Simulation summary

[optB88-vdW//rev-vdW-DF2] reaction chd* → cyclo[CH2CHCHCHCHCH]* + H* on Ru(0001) precovered with 9.8 O per nm², 1.02 nm² cell, chd: 1,3-cyclohexadiene (remark: not checked against measurements; the layer rearranges into a higher form than its reference, and a lower one may exist; an adsorbed state may be short-lived): reaction energy at infinite separation of the adsorbed species = -0.19 eV
[RPBE//rev-vdW-DF2] loss of one H atom from adsorbed HCO to the Mo(111) surface, leaving CO* and H* (remark: not checked against measurements): reaction energy at infinite separation of the adsorbed species = -0.56 eV
[r²SCAN+rVV10] TiN(100) (clean surface), reaction Mo(NtBu)2(NMe2)2 → Mo(NtBu)2(NMe2)* + NMe2* (Mo(NtBu)2(NMe2)2 = bis(tert-butylimido)bis(dimethylamido)molybdenum) at a full inhibitor layer of 3-hexyne (bound by hexyne → C6H9* + ½ H2; 2.8 per nm²), less one molecule per cell,, slab cell with a surface area of 1.78 nm² (remark: not checked against measurements; a product has no bond to the surface, and might desorb): E(adsorbed products) − E(separated reactants) = -0.38 eV
[HSE06-D3(BJ)//r²SCAN+rVV10 with a ωB97M-V cluster correction] amorphous SiO2 with a surface Si-CH3 density of 4.1 nm⁻², etch step (*O)3Si(CH3) + HF(g) → (*O)2SiF(CH3) + *OH (HF breaking the Si-O back bond), scission of the 1.66 Å bond at the Si with starting bonds Si-O 1.61, 1.64, 1.66 Å and Si-C 1.84 Å, in-plane cell area 1.45 nm² (remark: not checked against measurements; may include the release of crowding strain; one patch of a glass that a learned potential made; one site of one small amorphous model): product energy relative to the separated reactants = -1.58 eV
[r²SCAN+rVV10] amorphous Si3N4 with 4.3×10¹⁴ cm⁻² NH2 and 4.3×10¹⁴ cm⁻² NH, reaction [C4H7O2]* + MoO2Cl2 → Cl* + [C4H7O2]MoO2Cl at a full inhibitor layer of butanoic acid (bound by nPrCOOH + NH2* → C4H7O2* + NH3; 4.3 per nm²), slab cell with a surface area of 1.16 nm² (remark: not checked against measurements; its edge-sharing tetrahedra may be unusually reactive; one patch of a glass that a learned potential made; other bonds change too; the slab has a lower form): ΔE_rxn (separated reactants → separated products) = 0.74 eV
[ωB97M-V//r²SCAN+rVV10] OH-terminated amorphous Al2O3 (7.2 OH nm⁻²), reaction OH* + HexSH → C6H13S* + H2O (HexSH = hexanethiol), slab cell with a surface area of 1.11 nm² (remark: not checked against measurements; one patch of a glass that a learned potential made; the product isn't quite the equation's; the slab has a lower form): ΔE_rxn (separated reactants → separated products) = -0.20 eV
[rev-vdW-DF2] the reaction CH3N* → CH3* + N* on Rh(111) (remark: not checked against measurements): reaction energy at infinite separation of the adsorbed species = 0.35 eV
[r²SCAN+rVV10] OH-terminated amorphous HfO2 (6.7 OH nm⁻²), reaction SiMe3(OMe) → SiMe3* + OMe* (with further changes of bonds; SiMe3(OMe) = methoxytrimethylsilane), slab cell with a surface area of 1.19 nm² (remark: not checked against measurements; one patch of a glass that a learned potential made; other bonds change too): E(adsorbed products) − E(separated reactants) = -1.51 eV
[r²SCAN+rVV10] bare W(110) surface, reaction HfCp(NMe2)3 → C11H22HfN3* + H* (by C-H scission; HfCp(NMe2)3 = (cyclopentadienyl)tris(dimethylamido)hafnium) at a full inhibitor layer of 1-hexyne (bound by BuCCH → C6H9* + ½ H2; 5.4 per nm²), less one molecule per cell,, slab cell with a surface area of 1.48 nm² (remark: not checked against measurements; a product has no bond to the surface, and might desorb): E(adsorbed products) − E(separated reactants) = 0.15 eV
[RPBE//rev-vdW-DF2] Langmuir–Hinshelwood step acac(a) + N2H4(a) → Hacac(a) + NH2NH(a) over Ir(111), Hacac: acetylacetone (enol), acac: acetylacetonate (remark: not checked against measurements): reaction energy at infinite separation of the adsorbed species = -0.09 eV
[rev-vdW-DF2] conversion of Al(N(CH3)2)2 and TaF5 into Al(N(CH3)2)2F and TaF4 (all adsorbed) on the aluminum-terminated (110) face of Al3Ta (remark: this method puts whole depositions too far uphill): reaction energy at infinite separation of the adsorbed species = -0.90 eV
[r²SCAN+rVV10//rev-vdW-DF2] *SiI2N(C(CH3)(NCH3))(CH3) → *SiIN(C(CH3)(NCH3))(CH3) + *I on CoSi(100) (Co/Si-term.) (remark: not checked against measurements; an adsorbate has partly split; close to its periodic image, so may depend on the cell's size; the slab's lower magnetic state isn't used): reaction energy at infinite separation of the adsorbed species = -0.32 eV